## ordered Cd$_{0.5}$Zn$_{0.5}$Te (R3m, rhombohedral), point defect $\mathrm{In_{Zn}}$, on 1 of 7 sublattice sites
r2SCAN results
remark: doubtful
net spin moment of the cell: 0.500 μB
largest spin moment on one atom: 0.117 μB